Calculated properties

HSE run on monoclinic MgCu2SnSeTe3 in Cm, monoclinic finished: formation energy from the elements = -0.49 eV/atom
r²SCAN run on monoclinic Mg2TiO4 in C2/m, monoclinic finished: V/N = 11.6 Å^3/atom
DFT-LDA run on orthorhombic Ti3W5 in Cmmm, orthorhombic finished: mean density of states in a window of roughly ±0.2 eV centred on E_F = 1.244 states/eV per atom
r²SCAN run on tetragonal Sr2Cu2HgO2Se2 in I4/mmm, tetragonal finished: min. optical phonon freq. at Γ (imag. as negative) = -30.63 cm^-1